With vdW-DF-C09, we obtain for rock-salt rubidium fluoride (Fm3̄m, #225) (uniaxial strain ε = +2% along [001]) an E_strain of 1.694 meV per atom and an axial stress under uniaxial loading (tensile positive) of 1.280 GPa.